Simulation summary

* clean Pt(111), ordered monolayer of the sulfonic acid C8H18O3S (R-SO3H → RSO3* + ½ H2, R = octyl), 4.28 molecules/nm², 2 per cell: r2SCAN+rVV10 on rev-vdW-DF2 geometries (remark: this kind of calculation missed its lab check; such changes were mostly too negative; includes a rearrangement of the surface) change in work function after coating (Δφ) -1.46 eV
* 4H-SiC(0001) surface with 1 ML OH (one per outermost Si atom), ordered monolayer of the silanetriol C6H8O3Si (O-H* + R-Si(OH)3 → O-Si(OH)2R* + H2O, R = phenyl), 4.88 molecules/nm², 2 per cell: BEEF-vdW on rev-vdW-DF2 geometries (remark: this kind of calculation missed its lab check; on the hexagonally stacked one of this polytype's two terraces; such changes were mostly too negative; the silanes aren't cross-linked; the uncoated slab has two close forms, which differ in work function) Φ_coated − Φ_uncoated (step in E_vac at zero band bending) -0.14 eV
* bare GaN(10-10), ordered monolayer of the phosphonic acid C12H24F3O3P (R-PO(OH)2 → RPO3H* + H*, R = 12,12,12-trifluorododecyl, H* on a surface anion), 4.06 molecules per nm², 2 per cell: r2SCAN+rVV10 on rev-vdW-DF2 geometries (remark: this kind of calculation missed its lab check; such changes were mostly too negative; protons moved, so the layer isn't quite the equation's product) Φ_coated − Φ_uncoated (step in E_vac at zero band bending) 2.20 eV
* bare Au(111), ordered monolayer of the thiol C11H22S (R-SH → RS* + ½ H2, R = undec-10-enyl), 4.58 molecules per nm², 1 per cell: BEEF-vdW on rev-vdW-DF2 geometries (remark: this kind of calculation missed its lab check; without the metal adatoms that real thiolates bind; such changes were mostly too negative; without the herringbone reconstruction) change in work function after coating (Δφ) -1.02 eV
* bare Mo(110), ordered monolayer of the carboxylic acid C12H22O2 (R-COOH → RCOO* + ½ H2, R = undec-10-enyl), 4.77 molecules per nm², 1 per cell: optB88-vdW on rev-vdW-DF2 geometries (remark: this kind of calculation missed its lab check; such changes were mostly too negative; noisy by about 0.05 eV; a carboxylate has bent over, and binds through its carbon too) change in work function after coating (Δφ) -0.47 eV
* bare AlN(10-10), ordered monolayer of the sulfonic acid C12H26O3S (R-SO3H → RSO3* + H*, R = dodecyl, H* on a surface anion), 3.24 molecules per nm², 1 per cell: r2SCAN+rVV10 on rev-vdW-DF2 geometries (remark: this kind of calculation missed its lab check; such changes were mostly too negative) Φ_coated − Φ_uncoated (step in E_vac at zero band bending) -0.65 eV
* clean Ta(110), ordered monolayer of the thiol C18H38S (R-SH → RS* + ½ H2, R = octadecyl), 4.35 molecules/nm², 1 per cell: rev-vdW-DF2 (remark: this kind of calculation missed its lab check; such changes were mostly too negative) change in work function after coating (Δφ) -2.43 eV
* clean alpha-Al2O3 (0001), ordered monolayer of the phosphonic acid C7H9O3P (R-PO(OH)2 → RPO3H* + H*, R = benzyl, H* on a surface anion), 5.11 molecules/nm², 2 per cell: optB88-vdW on rev-vdW-DF2 geometries (remark: this kind of calculation missed its lab check; such changes were mostly too negative; protons moved, so the layer isn't quite the equation's product; the molecules pull a cation off the surface, and may etch it) Φ_coated − Φ_uncoated (step in E_vac at zero band bending) -0.79 eV
* clean Rh(111), ordered monolayer of the sulfonic acid C6H6O3S (R-SO3H → RSO3* + ½ H2, R = phenyl), 4.6 molecules/nm², 2 per cell: optB88-vdW on rev-vdW-DF2 geometries (remark: this kind of calculation missed its lab check; such changes were mostly too negative; noisy by about 0.05 eV) change in work function after coating (Δφ) -2.75 eV
* clean Al(111), ordered monolayer of the phosphonic acid C12H27O3P (R-PO(OH)2 → RPO3H* + ½ H2, R = dodecyl), 4.15 molecules/nm², 2 per cell: rev-vdW-DF2 (remark: this kind of calculation missed its lab check; such changes were mostly too negative; a thicker slab binds a little more weakly) change in work function after coating (Δφ) -1.68 eV
* bare tetragonal SrTiO3(001), SrO-ended, ordered monolayer of the sulfonic acid C8H18O3S (R-SO3H → RSO3* + H*, R = octyl, H* on a surface anion), 3.3 molecules per nm², 1 per cell: rev-vdW-DF2 (remark: this kind of calculation missed its lab check; such changes were mostly too negative) Φ_coated − Φ_uncoated (step in E_vac at zero band bending) 1.38 eV
* bare (110) surface of RuAl, ordered monolayer of the thiol C6HF5S (R-SH → RS* + ½ H2, R = pentafluorophenyl), 2.66 molecules/nm², 1 per cell: r2SCAN+rVV10 on rev-vdW-DF2 geometries (remark: this kind of calculation missed its lab check; r2SCAN+rVV10's magnetism here may be an artefact; such changes were mostly too negative; a packing with broken molecules is lower, so the layer may not last) change in work function after coating (Δφ) 0.17 eV
* clean W(110), ordered monolayer of C6H6O (R-OH → RO* + ½ H2, R = phenyl), 4.72 molecules/nm², 2 per cell: BEEF-vdW on rev-vdW-DF2 geometries (remark: this kind of calculation missed its lab check; such changes were mostly too negative; a ring has leant over, and binds through its carbons) change in work function after coating (Δφ) -1.08 eV
* clean rutile SnO2 (110) surface, ordered monolayer of the phosphonic acid C11H25O4P (R-PO(OH)2 → RPO3H* + H*, R = 11-hydroxyundecyl, H* on a surface anion), 3.11 molecules/nm², 2 per cell: BEEF-vdW on rev-vdW-DF2 geometries (remark: this kind of calculation missed its lab check; sensitive to the slab's thickness; such changes were mostly too negative; a proton has passed between the heads, so the equation gives their average form) Φ_coated − Φ_uncoated (step in E_vac at zero band bending) -1.31 eV
* silanol-terminated alpha-quartz SiO2(0001) (9.7 OH nm⁻², all geminal), ordered monolayer of the aminosilane C10H16F9NSi (O-H* + R-SiMe2(NMe2) → O-SiMe2R* + HNMe2, R = 1H,1H,2H,2H-perfluorohexyl), 2.44 molecules/nm², 2 per cell: rev-vdW-DF2 (remark: this kind of calculation missed its lab check; such changes were mostly too negative) Φ_coated − Φ_uncoated (step in E_vac at zero band bending) -0.03 eV
* H-terminated Si(110) (one H per surface Si atom), ordered monolayer of the alkyne C20H38 (Si-H* + R-C≡CH → Si-CH=CHR*, R = octadecyl), 4.79 molecules/nm², 2 per cell: rev-vdW-DF2 (remark: this kind of calculation missed its lab check; such changes were mostly too negative) Φ_coated − Φ_uncoated (step in E_vac at zero band bending) -0.97 eV
* clean Co(0001), ordered monolayer of the thiol C11H25NS (R-SH → RS* + ½ H2, R = 11-aminoundecyl), 4.76 molecules/nm², 1 per cell: optB88-vdW on rev-vdW-DF2 geometries (remark: this kind of calculation missed its lab check; such changes were mostly too negative; noisy by about 0.05 eV) change in work function after coating (Δφ) -1.79 eV
* bare monoclinic ZrO2(-111) substrate, ordered monolayer of the thiol C6H5F9S (R-SH → RS* + H*, R = 1H,1H,2H,2H-perfluorohexyl, H* on a surface anion), 2.25 molecules/nm², 1 per cell: optB88-vdW on rev-vdW-DF2 geometries (remark: this kind of calculation missed its lab check; such changes were mostly too negative) Φ_coated − Φ_uncoated (step in E_vac at zero band bending) -0.40 eV
* clean Ag(111), ordered monolayer of the thiol C11H24OS (R-SH → RS* + ½ H2, R = 11-hydroxyundecyl), 3.97 molecules/nm², 2 per cell: optB88-vdW on rev-vdW-DF2 geometries (remark: this kind of calculation missed its lab check; without the metal adatoms that real thiolates bind; such changes were mostly too negative; noisy by about 0.05 eV) change in work function after coating (Δφ) -0.34 eV
* bare anatase TiO2(101) slab, ordered monolayer of the alcohol C10H5F17O (R-OH → RO* + H*, R = 1H,1H,2H,2H-perfluorodecyl, H* on a surface anion), 3.45 molecules/nm², 2 per cell: rev-vdW-DF2 (remark: this kind of calculation missed its lab check; such changes were mostly too negative; protons moved, so the layer isn't quite the equation's product) Φ_coated − Φ_uncoated (step in E_vac at zero band bending) -0.83 eV
* β-Ga2O3, clean (010) surface, ordered monolayer of the thiol C6H6S (R-SH → RS* + H*, R = phenyl, H* on a surface anion), 2.91 molecules/nm², 2 per cell: rev-vdW-DF2 (remark: this kind of calculation missed its lab check; such changes were mostly too negative) Φ_coated − Φ_uncoated (step in E_vac at zero band bending) -1.08 eV
* bare hexagonal La2O3(0001), ordered monolayer of the carboxylic acid C19H38O2 (R-COOH → RCOO* + H*, R = octadecyl, H* on a surface anion), 4.99 molecules/nm², 2 per cell: BEEF-vdW on rev-vdW-DF2 geometries (remark: this kind of calculation missed its lab check; such changes were mostly too negative; includes a rearrangement of the surface) Φ_coated − Φ_uncoated (step in E_vac at zero band bending) -0.26 eV
* clean Ti(0001), ordered monolayer of the amine C6H7N (R-NH2 → RNH2*, R = phenyl), 3.37 molecules/nm², 1 per cell: rev-vdW-DF2 (remark: this kind of calculation missed its lab check; r2SCAN+rVV10's magnetism here may be an artefact; such changes were mostly too negative; a ring has leant over, and binds through its carbons; without spin, though the layer may be magnetic) change in work function after coating (Δφ) -1.99 eV
* bare WC(0001), ending in W, ordered monolayer of the carboxylic acid C5H10O2 (R-COOH → RCOO* + ½ H2, R = butyl), 4.55 molecules/nm², 1 per cell: optB88-vdW on rev-vdW-DF2 geometries (remark: this kind of calculation missed its lab check; such changes were mostly too negative; noisy by about 0.05 eV; a carboxylate has bent over, and binds through its carbon too) change in work function after coating (Δφ) -0.65 eV